Computed values

C2 Ni5Ge3(100) on I4/mmm Ca4As2O(001) by r2SCAN+rVV10 with HSE06 band edges (remark: this method failed a lab check: a barrier's change between two metals on one substrate) => ΦBn 1.09 eV, ΦBp 0.767 eV
Ir(111) deposited on CaTiO3(001) (orthorhombic perovskite type) by r2SCAN+rVV10 with HSE06 band edges => ΦBn 0.620 eV
P-3m1 Sb2Te(0001) on P63/mmc LiO(10-10) by r2SCAN+rVV10 with HSE06 band edges (remark: this method failed a lab check: a barrier's change between two metals on one substrate) => ΦBn 3.21 eV, ΦBp 1.15 eV
P63/mmc Cr2AlC(0001) on P-3m1 Mg3Nb6O11(11-20) by r2SCAN+rVV10 with HSE06 band edges (remark: this method failed a lab check: a barrier's change between two metals on one substrate) => ΦBn 0.563 eV, ΦBp 0.619 eV
hexagonal Pd2Si(11-21)/cubic InAs(110) interface by r2SCAN+rVV10 with HSE06 band edges (remark: this method failed a lab check: a barrier's change between two metals on one substrate) => ΦBn -0.285 eV, ΦBp 0.576 eV
Sb on CdTe(001) by r2SCAN with HSE06 band edges (remark: this method failed a lab check: a barrier's change between two contacts on one III–V crystal; this method failed a lab check: a barrier's change between two nitrides or other such compounds on Si or Ge) => ΦBn 0.908 eV, ΦBp 0.335 eV [lab value: Sb on CdTe: Schottky barrier for electrons = 0.76 eV (300 K, n-type; average where reported values spread), Schottky barrier for holes = 0.97 eV]
fcc Cu(100)/tetragonal LaOF(001) interface by r2SCAN+rVV10 with HSE06 band edges (remark: this method failed a lab check: a barrier's change between two metals on one substrate) => ΦBn 3.54 eV, ΦBp 2.85 eV
tetragonal Hf3Te2(001)/cubic ZrO2(111) interface by r2SCAN+rVV10 with HSE06 band edges (remark: this method failed a lab check: a barrier's change between two metals on one substrate) => ΦBn 1.29 eV, ΦBp 3.71 eV
hexagonal NbN(10-10)/monoclinic Ag2SiS3(001) interface by r2SCAN+rVV10 with HSE06 band edges (remark: this method failed a lab check: a barrier's change between two metals on one substrate) => ΦBn 1.94 eV, ΦBp 0.564 eV
Mn5Si3-type Y5Si3(10-10)/rhombohedral Ba2BiSbO6(10-14) interface by r2SCAN+rVV10 with HSE06 band edges (remark: this method failed a lab check: a barrier's change between two metals on one substrate) => ΦBn 1.27 eV, ΦBp 1.43 eV
P6/mmm YGa2(11-20) on P63/mmc Mg3BN3(10-10) by r2SCAN+rVV10 with HSE06 band edges (remark: this method failed a lab check: a barrier's change between two metals on one substrate) => ΦBn 0.723 eV, ΦBp 1.85 eV
hexagonal Sr(0001)/monoclinic LaVO4(001) interface by r2SCAN+rVV10 with HSE06 band edges (remark: this method failed a lab check: a barrier's change between two metals on one substrate) => ΦBn 0.601 eV, ΦBp 4.52 eV